Computed values

[PET-MAD-S 1.6 (machine-learned potential)] PbLaAlS4 (space group P21/m) (remark: without LO-TO splitting): highest optical phonon frequency at Γ = 478 cm-1
[MACE-MPA-0 (machine-learned potential)] hexagonal W4GeC2As (space group #187): modulus of rigidity (Hill average) = 87.02 GPa, E_VRH = 231.3 GPa, elastic constant C11 = 332.8 GPa, elastic constant C12 = 132.5 GPa, elastic constant C13 = 188.7 GPa, elastic constant C33 = 355.8 GPa
[PBEsol+SOC] Ti3Ag3Pt2 (space group R-3m): DOS near EF (about ±0.2 eV) = 1.132 states/eV per atom
[PBEsol+D3] orthorhombic tridymite (silicon dioxide) (space group #20), +1.8% [001]/[100] shear strain: average electron effective mass = 0.64 m_0; vs expt.: SiO2 (amorphous): electron mass 0.5 m_e (film, tunnelling effective mass, thermally grown thin oxide, Fowler-Nordheim tunnelling)
[GGA-PBEsol] orthorhombic molybdenum disilicide (space group #62): DOS near EF (about ±0.4 eV) = 0.112 states/eV per atom
[GAM] InGaAl3Sb5 (space group Cm), +0.8% biaxial strain in the (001) plane (remark: doubtful: the gap is so narrow that the bands may be inverted): average electron effective mass = 0.02 m_0
[PET-OMat-S (machine-learned potential)] cubic NbRu2Li (space group #225), using the NbRu2Zn cell parameters: modulus of rigidity (Hill average) = 50.54 GPa, E_VRH = 136.8 GPa, elastic constant C11 = 212.9 GPa, elastic constant C12 = 125.7 GPa, elastic constant C44 = 55.82 GPa, νH = 0.353
[optPBE-vdW] Pd2AlPb3 (space group Fmm2), on the lattice of Pd2InPb3: DOS near EF (about ±0.2 eV) = 0.456 states/eV per atom